compound & space group & functional & mean atomic volume [A^3/atom] \\
\hline
La$_8$P$_4$S$_3$ & C2/m & PBEsol & 27.1 \\
Ta$_2$MoGa$_2$ & P4/mbm & PBEsol & 15.7 \\
Au3Zn5Cu3 & Cm & PET-OMat-S (machine-learned potential) & 14.7 \\
CaCu$_3$PdZn$_2$ & Fmm2 & N12 & 15.1 \\